Q: What does r²SCAN give for RhCo₂Ni (Pmm2, No. 25) (+1.5% biaxial strain parallel to (001), zero out-of-plane strain)?
A: The density of electronic states g(E) within roughly 0.2 eV on either side of the Fermi level is 0.666 states/eV per atom, the avg. Fermi velocity vF is 3.728 10⁵ m/s, the spin polarisation near the Fermi level is -51.51 % and the highest spin magnetic moment among all atomic sites is 2.030 Bohr magnetons.